First-principles data

* Ruddlesden–Popper Sr₄Ru₃O₁₀ [Cmce], neutral vacancy on the O sublattice, μ_O at the O-rich limit: DFT (r2SCAN) formation energy 3.85 eV
* spinel cadmium indium selenide: DFT (r2SCAN) bulk modulus 60 GPa